A (0001) slab of RhSc₆Te₂ (space group #189) (Sc₃Rh-terminated, with Sc₃Te₂ beneath) was studied in DFT-r2SCAN, where its work function φ equals 3.4 eV. A (001) slab of Mo₃TaB₂C₂ (space group #38) (C-terminated, with Ta beneath) was studied in DFT-r2SCAN, where its work function φ equals 3.5 eV. Within r2SCAN+rVV10, the (11-21) surface of Ge2Sb2S5 (space group P-3m1) (ending in half a plane of S over Sb, S and Ge) is found to have a work function φ of 4.8 eV. Within DFT-r2SCAN, a (100) slab of CuRh₂Ge (space group #225) (terminated by half a layer of Rh, with CuGe beneath) is found to have a work function φ of 4.1 eV. Within DFT-r2SCAN, a (110) slab of Ru₂Mg₃ (space group #213) (Mg-terminated, with 2 Mg and 2 Ru beneath) is found to have a work function φ of 3.9 eV. A (101̄) slab of double perovskite ReCaSr₂O₆ (O-terminated, with O beneath) was studied in DFT-r2SCAN, where its work function φ equals 3.2 eV. A (110) slab of Cu₃AsO₄ (space group #215) (O-terminated, with 2 Cu beneath) was studied in DFT-r2SCAN, where its work function φ equals 5.8 eV. Within DFT-r2SCAN, a (110) slab of MgCu2-type Zn₂Zr (Zn-terminated, with ZrZn beneath) is found to have a work function φ of 4.4 eV. Within DFT-r2SCAN, a (211) slab of skutterudite rhodium triphosphide (P-terminated, with P, P and P beneath) is found to have a work function φ of 5.1 eV. The (0001) surface of Mg2Ni3Rh (space group R-3m) (ending in half a plane of Mg over Rh) was studied in DFT-r2SCAN, where its work function φ equals 4.0 eV. The (101) surface of Sr7Bi3O2 (space group I4/mmm) (ending in half a plane of Sr over SrO) was studied in r2SCAN+rVV10, where its work function φ equals 2.8 eV. Within DFT-r2SCAN, a (110) slab of Ag₂Na (space group #227) (Ag-terminated, with NaAg beneath) is found to have a work function φ of 3.8 eV. A (021) slab of Al₅GaCo₆ (space group #65) (terminated by half a layer of Co, with Ga beneath) was studied in DFT-r2SCAN, where its work function φ equals 4.5 eV. The (100) surface of YIrIn5 (space group P4/mmm) (ending in YIrIn2 over 3 In) was studied in DFT-r2SCAN, where its work function φ equals 4.1 eV. Within DFT-r2SCAN, a (110) slab of Ir₇Sc₄Si₆ (space group #229) (Sc₂IrSi₂-terminated, with 2 Ir beneath) is found to have a work function φ of 3.7 eV. A (101̄1) slab of GaHf₂C (space group #166) (Ga-terminated, with Hf beneath) was studied in DFT-r2SCAN, where its work function φ equals 3.8 eV. Within DFT-r2SCAN, a (110) slab of CrB-type niobium monoboride (space group #63) (Nb-terminated, with B beneath) is found to have a work function φ of 3.1 eV. Measurements on NbB (Cmcm) find a work function of 3.58 eV (extrapolated to 0 K from linear high-temperature dependence). Within r2SCAN+rVV10, the (10-10) surface of La5Sb3Br (space group P63/mcm) (ending in LaSbBr over La) is found to have a work function φ of 2.9 eV. The (11-21) surface of HfFeGe (space group P-62m) (ending in FeGe over Hf) was studied in DFT-r2SCAN, where its work function φ equals 4.3 eV. Within DFT-r2SCAN, a (211) slab of Ru₆Gd₄O₁₉ (space group #197) (O-terminated, with O (out of RuO), GdO₃ and RuO beneath) is found to have a work function φ of 5.2 eV. The (110) surface of Cu2HgSnSe3S (space group Cm) (ending in half a plane of Se over Hg) was studied in DFT-r2SCAN, where its work function φ equals 5.0 eV. Within r2SCAN+rVV10, a (0001) slab of Ta₂Se₃S (space group #187) (Se-terminated, with Ta, Se and S beneath) is found to have a work function φ of 5.5 eV. A (110) slab of full-Heusler VFe₂Si (VFe2Si-terminated, with VFe2Si beneath) was studied in DFT-r2SCAN, where its work function φ equals 4.6 eV. A (112̄0) slab of GaCo₄Ge₃ (space group #146) (Ge-terminated, with CoGa beneath) was studied in DFT-r2SCAN, where its work function φ equals 4.9 eV.